Computed values

compound & symmetry & case & method & result \\
\hline
L12 SnPd$_3$ & Pm-3m & $\mathrm{Ir_{Pd}}$, 1 in 24 & HSE06 & calculated gap between filled and empty levels 0.000 eV \\
Sn2Si5Ge7 & I-4m2 & Sb substituting for Ge (site 1 of 4), 1 in 14 & r2SCAN & calculated gap between filled and empty levels 0.000 eV \\
TaFe2Al & P4/mmm & Sn substituting for Al, 1 in 8 & r2SCAN+SOC & calculated gap between filled and empty levels 0.000 eV \\
In$_5$AgS$_4$Se$_4$ & P-42m & $\mathrm{Cu_{i}}^{0}$, 28-atom cell & PBEsol & calculated gap between filled and empty levels 0.000 eV \\
Cu$_2$USr$_2$S$_5$ & C2/m & $\mathrm{V_{Sr}}^{0}$, 30-atom cell & r2SCAN & calculated gap between filled and empty levels 0.000 eV \\
Al$_3$Ga$_5$As$_8$ & P1 & $\mathrm{As_{Ga}}^{0}$ (site 1 of 5), 32-atom cell & B3LYP & calculated gap between filled and empty levels 0.711 eV \\
trirutile Bi$_2$MgO$_6$ & - & $\mathrm{P_{Bi}}$, 1 in 8 & HSE06 & calculated gap between filled and empty levels 0.848 eV \\
In6AlSb7 & Imm2 & neutral Sb vacancy (site 1 of 4), 28-atom cell & LDA & calculated gap between filled and empty levels 0.000 eV \\
epsilon-MoO$_3$ & - & $\mathrm{Gd_{Mo}}$, 1 in 8 & HSE06 & calculated gap between filled and empty levels 2.338 eV; net spin moment of the cell 4 μB; largest spin moment on one atom 6.929 μB \\
Cu4InSb & F-43m & Ge substituting for Sb, 1 in 4 & r2SCAN+SOC & calculated gap between filled and empty levels 0.000 eV \\
HP2-SiS2 & P21/c & Ni substituting for Si (site 3 of 3), 1 in 12 & r2SCANh & calculated gap between filled and empty levels 1.491 eV \\
InTeH & P1 & $\mathrm{Zr_{In}}$ (site 2 of 2), 1 in 8 & DD-r2SCANH & calculated gap between filled and empty levels 1.094 eV; net spin moment of the cell 1 μB; largest spin moment on one atom 0.472 μB \\